DFT results

orthorhombic NiTiP (Pnma) was studied in r2SCAN, where its K$_0$ equals 205 GPa.